DFT results

| Formula | Symmetry | Functional | Elastic shear modulus [GPa] | Elastic modulus [GPa] |
|---|---|---|---|---|
| rhombohedral LiBiS2 | R-3m | r2SCAN | 26 | 67 |
| monoclinic Cs2K4Pd3C6 | C2/m | r2SCAN | 15 | 39 |
| Co2Al9 | P21/c | r2SCAN | 83 | 201 |
| trigonal ScAlCO | P-3m1 | r²SCAN+rVV10 | 76 | 199 |
| tetragonal Mg4SbBr5 | I4_1/amd | r²SCAN+rVV10 | 21 | 51 |
| hexagonal Mg3VS4 | P6_3/mmc | r²SCAN+rVV10 | 60 | 147 |
| rhombohedral CaPrNiAlO6 | R3 | r2SCAN | 70 | 189 |
| TiGe2O6 | P-31m | r2SCAN | 149 | 372 |
| tetragonal TaV7O | I-4m2 | PBEsol | 85 | 226 |
| BeNbTe | Cmcm | r²SCAN+rVV10 | 32 | 80 |
| cubic CaHgSi | F-43m | r2SCAN | 20 | 55 |
| CdZnMo2N4 | P-3m1 | r2SCAN | 101 | 267 |